Simulation summary

crystal	case	method	nearest-neighbour F–Al distance, charge state +2 [Å]	F off-site displacement, q = +2 [Å]	nearest-neighbour F–Al distance, charge state 0 [Å]	F off-site displacement, q = 0 [Å]	nearest-neighbour F–Al distance, charge state -2 [Å]	F off-site displacement, q = -2 [Å]
luzonite Ga₃AlAs₄	As-site F (FAs), atomically ordered alloy	hybrid DFT (HSE06)	1.73	0.62	1.78	1.21	1.69	1.19